Calculated properties

Calculations on a two-dimensional (2D) nanosheet of Hf6 S10 Se1 Te1 with LDA (remark: doubtful: it includes the strain energy of another functional's geometry) yield an E_mix (reference: Hf3S5Se and Hf3S5Te sheets of the same type) of -0.202 meV/atom.